Calculations on NdRh6Ge4 (P-6m2) with r²SCAN yield a density of electronic states g(E) within roughly 0.4 eV on either side of the Fermi level of 0.399 states/eV per atom. With HSE, we obtain for Y2TiMoCSi2 (Cm) (Cm order with 33% unlike pairs) a density of electronic states g(E) within roughly 0.4 eV on either side of the Fermi level of 0.322 states/eV per atom, a DOS spin polarization near EF of -2.53 % and a highest spin moment of any atom of 0.675 μ_B. Calculations on CuMoO4-III (biaxially strained by +1% in the (001) plane) with AM05 yield a density of electronic states g(E) within roughly 0.4 eV on either side of the Fermi level of 0.409 states/eV per atom and a highest spin moment of any atom of 0.002 μ_B. Calculations on AgAuCu3In (P-3m1, no. 164) (ordering with P-3m1 symmetry, 0% of pairs unlike) with AM05 yield a density of electronic states g(E) within roughly 0.4 eV on either side of the Fermi level of 0.292 states/eV per atom. With HSE, we obtain for Ni5Pt3Sn4Zr4 (P-43m, no. 215) a density of electronic states g(E) within roughly 0.4 eV on either side of the Fermi level of 0.353 states/eV per atom. Calculations on WSnS4 (Pmmn) with LDA (remark: doubtful: it relaxed to a cell whose proportions differ from the given one's by over 8%) yield a density of electronic states g(E) within roughly 0.4 eV on either side of the Fermi level of 0.361 states/eV per atom. Calculations on Ti9O17 (P-1) with GFN1-xTB (tight binding) yield a density of electronic states g(E) within roughly 0.4 eV on either side of the Fermi level of 0.898 states/eV per atom. With r²SCAN, we obtain for AlNb3Ni2Ru6 (Immm, no. 71) a density of electronic states g(E) within roughly 0.4 eV on either side of the Fermi level of 1.044 states/eV per atom.